With r2SCAN shifted to the HSE06 gap + SOC, we obtain for Cs6AtBr5 (space group C2/m) an onset of direct absorption at 1 per μm of 4.23 eV, a calculated onset above band gap of 0.10 eV, an onset of direct absorption at 10 per μm of 5.40 eV, a direct absorption at 589 nm of 0.00 per μm and an efficiency of an ideal solar cell 0.5 μm thick by direct absorption of 0.0 %.

Calculations on SbOF3 (space group Immm) with r2SCAN+rVV10 shifted to the HSE06 gap yield an onset of direct absorption at 1 per μm of 4.26 eV, a calculated onset above band gap of 0.51 eV, an onset of direct absorption at 10 per μm of 5.64 eV, a direct absorption at 589 nm of 0.00 per μm and an efficiency of an ideal solar cell 0.5 μm thick by direct absorption of 0.0 %.

Calculations on MgCuCaF6 (space group P-31c) with r2SCAN shifted to the HSE06 gap yield an onset of direct absorption at 1 per μm of 4.50 eV, a calculated onset above band gap of 0.05 eV, an onset of direct absorption at 10 per μm of 7.75 eV, a direct absorption at 589 nm of 0.00 per μm and an efficiency of an ideal solar cell 0.5 μm thick by direct absorption of 0.0 %.

With r2SCAN shifted to the HSE06 gap, we obtain for BaZnS2O8 (space group P-3) an onset of direct absorption at 1 per μm of 8.42 eV, a calculated onset above band gap of 1.06 eV, an onset of direct absorption at 10 per μm of 8.79 eV, a direct absorption at 589 nm of 0.00 per μm and an efficiency of an ideal solar cell 0.5 μm thick by direct absorption of 0.0 %.